We ran r2SCAN + Landauer transport on Al at the Σ9 (111)/(-1-15)[1-10] asymmetric tilt grain boundary in fcc Cu (substituting for Cu, 1.0 solute atoms per nm²) (remark: this method missed its lab check on pure metals' clean boundaries; a lower structure may exist; may not be converged) and found that its specific resistance added to the clean boundary's is 0.003 fΩ m², its specific resistance is 0.145 fΩ m², its mean electron reflection probability (incident from the (111) grain) is 13.6 %, its mean electron reflection probability (incident from the (-1-15) grain) is 14.5 % and its Landauer conductance per area is 0.9653 ×10¹⁵ S/m². We ran LAK + Landauer transport on bcc W asymmetric Σ27 35.4° (1 -4 1)/(-11 -4 5) grain boundary with interstitial O (site ranked 46 of 88 from the most stable by a learned potential, 0.78 solute atoms per nm²) (remark: the same calculation in r2SCAN missed its lab check on pure metals' clean boundaries; it moved off that site as it relaxed) and found that its specific resistance added to the clean boundary's is 0.070 fΩ m², its specific resistance is 1.73 fΩ m², its mean electron reflection probability (incident from the (1 -4 1) grain) is 57.2 %, its mean electron reflection probability (incident from the (-11 -4 5) grain) is 55.6 % and its Landauer conductance per area is 0.3267 ×10¹⁵ S/m². When F at the (10-11)[1-210] symmetric tilt grain boundary in hcp Ru (substituting for Ru, 1.52 solute atoms per nm²) is calculated with r2SCAN + Landauer transport (remark: this method missed its lab check on pure metals' clean boundaries; may not be converged), the specific resistance added to the clean boundary's is 0.241 fΩ m², the specific resistance is 0.525 fΩ m², the mean electron reflection probability is 46.0 % and the Landauer conductance per area is 0.8770 ×10¹⁵ S/m². We ran LAK + Landauer transport on Si substituting for Al at the Σ3 (112)[1-10] symmetric tilt grain boundary in CsCl-type RuAl (2.29 solute atoms per nm²) (remark: the same calculation in r2SCAN missed its lab check on pure metals' clean boundaries; the solute hardly binds there; the solute's site lies off the boundary plane; may not be converged) and found that its specific resistance added to the clean boundary's is 0.015 fΩ m², its specific resistance is 0.712 fΩ m², its mean electron reflection probability is 49.3 % and its Landauer conductance per area is 0.6921 ×10¹⁵ S/m². When S occupying the Al sublattice at the Σ9 (221)[1-10] symmetric tilt boundary of CsCl-structured NiAl (4.06 solute atoms per nm²) is calculated with r2SCAN + Landauer transport (remark: this method missed its lab check on pure metals' clean boundaries; a lower structure may exist; the solute changed the boundary's structure; may not be converged), the specific resistance added to the clean boundary's is 0.15 fΩ m², the specific resistance is 1.27 fΩ m², the mean electron reflection probability is 57.2 % and the Landauer conductance per area is 0.4521 ×10¹⁵ S/m². We ran PBEsol + Landauer transport on F at the Σ5 twist boundary on the (001) plane of bcc Mo (interstitial, 1.01 solute atoms per nm²) (remark: the same calculation in r2SCAN missed its lab check on pure metals' clean boundaries; may not be converged) and found that its specific resistance added to the clean boundary's is 0.060 fΩ m², its specific resistance is 1.13 fΩ m², its mean electron reflection probability is 59.0 % and its Landauer conductance per area is 0.5210 ×10¹⁵ S/m². We ran LAK + Landauer transport on substitutional S on Al sites at the Σ5 (210)[001] STGB in L1₂ Al$_3$Sc (2.68 solute atoms per nm²) (remark: the same calculation in r2SCAN missed its lab check on pure metals' clean boundaries; the solute changed the boundary's structure; may not be converged) and found that its specific resistance added to the clean boundary's is 0.55 fΩ m², its specific resistance is 2.11 fΩ m², its mean electron reflection probability is 54.8 % and its Landauer conductance per area is 0.2596 ×10¹⁵ S/m². When H at the Σ11 (113)[1-10] symmetric tilt grain boundary in fcc Ir (interstitial, 2.72 solute atoms per nm²) is calculated with PBEsol + Landauer transport (remark: the same calculation in r2SCAN missed its lab check on pure metals' clean boundaries; may not be converged), the specific resistance added to the clean boundary's is 0.005 fΩ m², the specific resistance is 0.284 fΩ m², the mean electron reflection probability is 36.8 % and the Landauer conductance per area is 1.296 ×10¹⁵ S/m².